DSH gives C9H5N in P-1 (at 0.5 GPa) (remark: doubtful: the k-mesh, or the interpolation on it, may be too coarse) a calculated bandgap energy of 4.81 eV.

DFT-PBEsol predicts that the niobium sulfide Nb2S5 in C2/m has an atomic volume of 23.0 Å^3/atom.

revTPSS predicts that intermetallic ScAgGa in P-6m2 has an electronic DOS in a window of about ±0.2 eV centered on the Fermi energy of 0.699 states/eV per atom and a Fermi velocity averaged over the Fermi surface of 4.545 10⁵ m/s.

DFT-PBEsol predicts that intermetallic Cr3Fe2Pt in P3m1 has a heat of formation of 0.18 eV/atom.

TM gives Zr3InN2 in P63/mmc (at 16 GPa) an electronic DOS in a window of about ±0.4 eV centered on the Fermi energy of 0.462 states/eV per atom.

GFN1-xTB (tight binding) gives the lead tin selenide Pb3SnSe4 in C2/m (at 2 GPa) an atomic volume of 24.5 Å^3/atom.

DFT-HSE06 gives the strontium yttrium potassium selenide SrYKSe3 in Cmcm (remark: doubtful: it includes the strain energy of another functional's geometry) a heat of formation of -1.79 eV/atom.

vdW-DF-C09 predicts that Ir4Mn in C2/m has an electronic DOS in a window of about ±0.4 eV centered on the Fermi energy of 0.952 states/eV per atom and a maximum site-projected spin moment of 2.071 μB.

MS1 predicts that intermetallic Au2CdZn in P4/mmm (started as Cmmm) has a heat of formation of -0.17 eV/atom.

PET-OMAD-S (machine-learned potential) gives intermetallic Ag12In3Sn in Im-3m (remark: without LO-TO splitting) a highest optical phonon frequency at Γ of 158 1/cm.

MACE-MPA-0 (machine-learned potential) predicts that intermetallic Au4CuSn4 in I-42m has a heat of formation of -0.11 eV/atom.

LDA (VWN) gives the copper zirconium fluoride CuZrF6 in P2_1/c an electronic DOS in a window of about ±0.4 eV centered on the Fermi energy of 0.216 states/eV per atom and a maximum site-projected spin moment of 0.000 μB.